DFT results

compound	symmetry	theory	result
trigonal Sc3TiC2Se2	P3m1	DFT (r2SCAN)	shortest Ti–C bond length 2.24 Å; shortest Sc–C bond length 2.31 Å; shortest Ti–Se bond length 2.64 Å; shortest Sc–Se bond length 2.72 Å
Ba2Mg3Al	R-3m	DFT (r2SCAN)	average Bader charge of Ba 0.95 e; average Bader charge of Mg 0.01 e; average Bader charge of Al -1.93 e